Calculated properties

Calculations on WTlOI2Br2 (C2/m) with optB86b-vdW yield a calculated bandgap energy of 0.0 eV.

Calculations on Sc₂Cu₂Zn (Immm) with WC yield a density of states within about 0.2 eV of the Fermi energy of 0.839 states/eV per atom.